DFT results

orthorhombic SrBi$_{2}$Ta$_{2}$O$_{9}$ (Cmc2$_{1}$, No. 36) / DFT-HSE06 / calculated band gap 3.7 eV; vs lab value: band gap 3.94 eV (photoconductivity)
α-Y, (10$\bar{1}$0) facet / DFT-r2SCAN / surface energy 1.1 J/m2